formula & symmetry & system & theory & remark & result \\
\hline
aqueous cleavage of the Si-N bond of Si(NHSiH3)3-NH2 (a cluster model of silicon nitride) by water (helped by acetic acid) & - & with 3 extra explicit water molecules and 1 M etchant, via an associative route & LC-ωPBE-D3(BJ)/SMD//B3LYP-D4 & this method missed its lab check; in ωB97M-V/SMD it lies below a neighboring minimum, so is no barrier from that side & ΔG(separated reactants → TS2) at 25 °C (H transfer) 6.6 kJ/mol; free energy of the third transition state (Si-N bond breaking) with respect to the isolated reactants at 25 °C 15.2 kJ/mol \\
reaction Mo((CH3)3CN)(NH2)* → Mo((CH3)3CN)(NH)* + H* on Mo/N-terminated β-Mo2N(001) & - & - & rev-vdW-DF2 & the program warned about an electronic state & N–H distance in the transition state, breaking bond 1.46 Å; rigid-slab imaginary frequency at the first-order saddle point, given as a positive number 1318 cm-1; net atomic Bader charges summed over the adsorbate in the transition state -0.84 e; ZPE correction to the forward barrier -0.19 eV \\
the gas-phase reaction Sn(NMe2)3(OiPr) → Sn(NMe2)2(OiPr) + NMe2 & - & - & PBE0-D3(BJ) & not checked against measurements & bond strength as the dissociation enthalpy at T = 298 K 216.0 kJ/mol; ΔS of reaction at T = 298 K and p = 1 bar 198 J/(mol K) \\
phosphorus–tantalum neutral-atom pair in isolation & - & lowest-energy state found, with respect to the isolated atoms & scalar-relativistic ωB97M-V & not checked against measurements; lacks spin-orbit coupling, which matters here & interaction energy ΔE$_{int}$ at 0.9 Å 192.0 eV; interaction energy ΔE$_{int}$ at 1 Å 121.2 eV; interaction energy ΔE$_{int}$ at 1.1 Å 76.41 eV; interaction energy ΔE$_{int}$ at 1.2 Å 48.49 eV; interaction energy ΔE$_{int}$ at 1.3 Å 30.92 eV; interaction energy ΔE$_{int}$ at 1.4 Å 19.04 eV \\
splitting of gaseous MgO⁻ into a neutral magnesium atom and a singly charged oxygen anion & - & - & ωB97M-V//ωB97X-D3(BJ) & not checked against measurements & dissociation energy D_0 2.30 eV \\
gaseous AlMeI2⁺ & - & doublet, cation of: diiodo(methyl)aluminium & ωB97X-D3(BJ) & - & zero-point energy E$_{ZP}$ 1.028 eV; harmonic wavenumber of the highest-frequency mode 3163 cm-1 \\
Ir(111) with adsorbed CH$_{3}$CCH & - & - & detailed balance with unit sticking on rev-vdW-DF2 & this method missed its lab check on binding energies & log10 of the desorption rate constant in s⁻¹ at 200 °C -14.1; log10 of the desorption rate constant in s⁻¹ at 300 °C -8.6; log10 of the desorption rate constant in s⁻¹ at 400 °C -4.8 \\
4H-SiC & No. 186 & point defect B$_{\mathrm{i}}$, 4H polytype, charge 0, spin 1/2, about Cs symmetry, nucleus: Si with 3 C at 1.86 to 1.87 Å and 1 B at 1.87 Å, 2.88 Å from the atom with the most spin & DD-PBE0 on HSE06 geometries & this charge is never the stable one; the isotropic part lacks core polarization & isotropic ²⁹Si hyperfine parameter A$_{iso}$ -128 MHz; ²⁹Si dipolar hyperfine coupling T (A∥ = a$_{iso}$ + 2T) -13.0 MHz \\
the aqueous cleavage of the Si-O bond of Si(OH)3-OSiF3 (a cluster model of SiO2) by H3PO4 & - & 3 further explicit waters, etchant at 1 mol/L, associative path & ωB97M-V/SMD//B3LYP-D4 & this method missed its lab check & reactant-complex free energy at 25 °C, referenced to the free reactants 14.7 kJ/mol; G(TS1) − G(separated reactants) for Si–O formation at 25 °C 56.6 kJ/mol; Gibbs free energy of the intermediate (adduct) relative to the separated reactants at 25 °C 37.9 kJ/mol; relative Gibbs energy of TS2 (Si-O cleavage and H transfer, 25 °C, separated reactants = 0) 71.1 kJ/mol; ΔG of the product complex vs. separated reactants (25 °C) 24.6 kJ/mol \\
isomerization of the cyclic adsorbate cyclo[CCCCH(O)CH]* to ring-opened CCHCH(O)CC* on Ru(10-15) & - & - & harmonic transition-state theory on r2SCAN+rVV10//rev-vdW-DF2 & the same calculation in rev-vdW-DF2 missed its lab check on barriers & lg(k$_{fwd}$/s⁻¹) at 200 °C 5.7; lg(k$_{fwd}$/s⁻¹) at 300 °C 7.0; lg(k$_{fwd}$/s⁻¹) at 400 °C 7.9; log10 of the reverse rate coefficient in s⁻¹ at 300 °C 0.1 \\
Σ9 (552)/(-1-12)[1-10] asymmetric tilt grain boundary in CsCl-type RuAl & - & - & PBEsol & not checked against measurements & work of separation 4.05 J m⁻² \\
zinc-blende Ge$_{0.5}$Si$_{0.5}$ & - & ordered approximant & r2SCAN & - & isotropic on-site force constant of Ge 12.7 eV/Å² \\
a-InGaZnO$_{4}$ at a low density of 5.24 g/cm³ & - & Zn atom (neighbours O at 1.86, 1.93, 2.03 and 2.12 Å; nearest metal Ga at 2.77 Å), quenched sample no. 3, free of defects & LAK ΔSCF on r2SCAN geometries & not checked against measurements; a learned potential made the glass & E$_{B}$(Zn 2p) − ⟨E$_{B}$(Zn 2p, defect-free film)⟩ -0.15 eV \\
a Si dangling bond (backed by two Si and one O) near the interface of Al-doped HfO2/SiO2 on Si(001) & - & 0.6 Å into the Si from interface 1, the upper (001) face of Si against SiO2 & HSE06 & one site in one model; one charge is only metastable; this method failed its lab check & optical (vertical) transition level ε$_{opt}$(-1→0) above the valence band edge of Si 0.68 eV; energy gained by relaxing the defect in charge state 0 from the geometry of charge state -1 0.52 eV; offset ΔQ of the potential energy minima in the configuration coordinate diagram, 0/-1 2.9 amu^½ Å \\
gas-phase dissociative electron attachment e⁻ + BMe2I → BMe2⁻ + I & - & - & PBE0-D3(BJ)//ωB97X-D3(BJ) & not checked against measurements & thermochemical reaction threshold ΔE(0 K) 3.80 eV \\
SiH$_{4}$/β-Si$_{3}$N$_{4}$(0001) with 6.0 Cl nm⁻² and 6.0 NH nm⁻² & - & not dissociated, surface concentration 0.67E14 cm-2 & ωB97M-V//r2SCAN+rVV10 & not checked against measurements & E$_{ads}$ (negative for stable adsorption) -0.17 eV \\
amorphous In-Ga-Zn oxide (In:Ga:Zn = 4:1:1) & - & O atom (bonded to 3 In and 1 Zn at 2.09 to 2.40 Å), defect-free, quenched sample 2 & LAK on r2SCAN geometries & such values missed their lab check; a learned potential made the glass & nuclear quadrupole coupling constant C_Q of ¹⁷O 2.96 MHz \\
the aqueous conversion of [Ti(C2H3O3)(OH)3(H2O)] (distorted octahedral, singlet, ligand bound by 1 alcohol OH and 1 carboxyl O, protonated at coordinated alcohol O) to [Ti(C2H2O3)(OH)2(H2O)] (trigonal bipyramidal, singlet, ligand bound by 1 alcohol O and 1 carboxyl O) & - & balanced by liquid water; ligand, in any protonation state: glycolate & LC-ωPBE-D3(BJ)/SMD//B3LYP-D4 with no outer waters & not checked against measurements & ΔG⦵ at 25 °C 0.0 kJ/mol \\
the reaction Si3H8* → SiH3SiH2* + SiH3* on Si-terminated C49-TiSi2(021) (axes a < c < b) & - & - & harmonic transition-state theory on RPBE//rev-vdW-DF2 & further bonds break past the saddle & lg(k$_{rev}$/s⁻¹) at 300 °C, site-normalised, unit coverages 3.8; log10 of the reaction probability per incident gas molecule at 300 °C -9.0 \\
amorphous In-Ga-Zn-O (In:Ga:Zn = 2:1:1) & - & In atom (bonded to 5 O at 2.06 to 2.31 Å), quenched sample no. 1, free of defects & LAK on r2SCAN geometries & such values missed their lab check, which had only other elements; a learned potential made the glass & QCC C_Q for In-115 -159 MHz \\
amorphous HfO2 with 6.7 OH per nm² & - & N atom (in C8H25HfN4; bonded to 2 C and Hf; one of 2 alike) of reacted Hf(NMe2)4 (turned into C8H25HfN4 (with H from the slab, on Hf and O)), coverage 0.84 per nm² & PBEsol ΔSCF on r2SCAN+rVV10 geometries & its lab check passed, but had no case like this; one small patch, and a learned potential made the glass; other products may be lower & binding energy E$_{b}$ of the nitrogen 1s level with respect to the vacuum level of the surface without adsorbates (calibrated to one measured line) 402.48 eV \\
[SiO(C$_{2}$H$_{2}$O$_{3}$)(OH)$_{2}$]²⁻(aq) & - & tetrahedral, singlet, ligand bound by 1 alcohol O; ligand, in any protonation state: glycolate & ωB97M-V/SMD//B3LYP-D4 with no outer waters & - & Wiberg bond order from Si to the ligand's alcohol O 0.63; Wiberg bond order between Si and the oxo ligand 1.10; lowest Si–OH Wiberg bond index 0.67; Si–OH Wiberg bond order (highest value) 0.69 \\
the Ta vacancy on Si/Ta-terminated C40 TaSi2(11-20) & - & ideal cut, lowest-energy termination & PBEsol & the same calculation in r2SCAN missed its lab check on pure metals' adatoms; a lower path may exist; a lower form of the defect may exist; this ideal face wouldn't be stable in equilibrium & migration energy barrier in the [001] direction 4.10 eV \\
P21/c monoclinic phase of ZrO$_{2}$ with In dopants at 12.5% of cation sites and charge-neutralizing O vacancies at 3.12% of sites & - & 0 GPa, Zr$_{28}$In$_{4}$O$_{62}$ quasirandom supercell, single configuration & r2SCAN+rVV10 & - & mean Z* of In 3.60 e; mean Z* of Zr 5.21 e; mean Z* of O -2.59 e \\
monoclinic ZrO$_{2}$ & No. 14 & point defect Zr$_{\mathrm{i}}$, defect charge of 0 & r2SCAN & such values missed their lab check & initial-state O 1s core-level binding energy shift relative to the pristine crystal for an atom 2.4 Å from the defect center (higher value of 2 inequivalent site types at that distance) 0.31 eV; initial-state chemical shift of the oxygen 1s binding energy for one atom 3.2 Å from the centre of the defect, referenced to the perfect lattice -0.07 eV \\
bare (100)-oriented silicon surface with asymmetric dimers in a primitive (2×2) pattern & - & O atom (bonded to C, and to Si of the surface) of intact adsorbed EtCOOH, coverage = 0.85/nm2 & r2SCAN on r2SCAN+rVV10 geometries & - & ground-state QTAIM charge of O -1.34 e; final-state partial charge on O from Bader analysis, including the charge of the core hole -0.80 e; change in adsorbate Bader electron population from the ground state to the core-hole state (overestimates electron transfer) 0.37 \\
H-MoSTe-on-WSe$_{2}$ bilayer (AbA CbC, upper layer Te-Mo-S from the interface outward) & - & atomic planes listed from the bottom, A/B/C for anions, layers strained to share one in-plane unit cell & HSE06-D3(BJ) on r2SCAN+rVV10 geometries & not checked against measurements & dipole potential step (upper vacuum relative to lower vacuum) -1520.4 mV \\
2H-MoS2 & P63/mmc & O on S's site next to Ta on Mo's site, 2H polytype, at the measured lattice, charge -1, Cs symmetry, atom: the defect's O, with 1 Ta and 2 Mo as neighbours & r2SCAN & - & maximum eigenvalue of the atom's 3×3 on-site Hessian block (all other atoms frozen) 16.2 eV/Å²; middle eigenvalue of the on-site force-constant matrix with all other atoms held fixed 13.4 eV/Å²; smallest eigenvalue of the on-site force-constant matrix with all other atoms held fixed 12.7 eV/Å² \\
half-Heusler LiInSn & No. 216 & after r2SCAN structural relaxation & r2SCAN + Boltzmann transport with a constant relaxation time & this method missed its lab check on Hall coefficients for a constant mean free path; its Fermi surface is small, so slight doping could change this greatly & weak-field ordinary Hall coefficient at 295 K -141 ×10⁻¹⁰ m³/C \\
molecule of O$_{2}$ occupying an interstice in an amorphous oxide of In and Zn in the atomic ratio 1:2 & - & at a site beside a void where it rests at charge 0 as a triplet O2 molecule, with O bonded to In at 2.52 Å, In at 2.55 Å, and O bonded to Zn at 2.49 Å, Fermi level at the conduction band minimum, against O2 gas & HSE06 (relaxed in HSE06) & a learned potential made the glass; not checked against measurements, and a related check on crystals missed; without dispersion; one site in one model; includes a lasting rearrangement of the glass & ΔE$_{f}$ (charge -2) 0.23 eV \\
NiSi$_{2}$ & No. 225 & free-standing 1.14 nm thick (110) film, 6 ML, T = 300 K, I ∥ [001] & PBEsol on rescaled r2SCAN geometries & not checked against measurements & Sharvin conductance per unit width 7.69 G₀/nm; Sharvin conductance per unit area 0.521 ×10¹⁵ S/m²; area-normalized ballistic conductance relative to bulk 0.943; σ/σ$_{bulk}$ (same constant τ) 0.828 \\
oxygen vacancy in amorphous In–Ga–O (In:Ga = 1:2) & - & mean over sites, E$_{F}$ = E$_{c}$, versus ½O$_{2}$ & HSE06 (relaxed in HSE06) & a learned potential made the glass; not checked against measurements & ΔE$_{f}$ (charge +2) 3.85 eV \\